Calculations on scandium carbide (Sc3C4) (Cmcm, no. 63) (spin-orbit: if heavy) with linear response in r2SCAN yield an electron-phonon coupling strength of 0.27.
With linear response in r2SCAN, we obtain for NdTh4As5 (I4/m) an electron-phonon coupling strength of 0.31.
With linear response in PBEsol, we obtain for rock salt scandium monoselenide an electron-phonon coupling strength of 0.96.
With linear response in r2SCAN, we obtain for titanium niobium oxide (Ti2NbO) (P2_1, no. 4) (spin-orbit: if heavy) an electron-phonon coupling strength of 0.42.
Calculations on titanium carbide (TiC4) (R-3m, no. 166) with linear response in r2SCAN yield an electron-phonon coupling strength of 0.39.
Calculations on ScNi2B2C (scandium nickel borocarbide) (I4/mmm, no. 139) with linear response in r2SCAN yield an electron-phonon coupling strength of 1.30.
With linear response in r2SCAN, we obtain for ScV2MoC3H (R3m, no. 160) an electron-phonon coupling strength of 1.01.
With linear response in r2SCAN, we obtain for V6GeAs (Pm-3) an electron-phonon coupling strength of 0.90.
Calculations on ScZrTc4 intermetallic (P-3m1, no. 164) (spin-orbit: if heavy) with linear response in r2SCAN yield an electron-phonon coupling strength of 1.24.
With linear response in r2SCAN, we obtain for zirconium tantalum nitride (Zr7TaN8) (P6_3/mmc, no. 194) an electron-phonon coupling strength of 0.57.
With linear response in PBEsol, we obtain for titanium molybdenum carbide (TiMo2C2) (R-3m, no. 166) an electron-phonon coupling strength of 0.70.
With linear response in r2SCAN, we obtain for magnesium indium boride (Mg2InB2) (R-3m, no. 166) (spin-orbit: if heavy) an electron-phonon coupling strength of 0.43.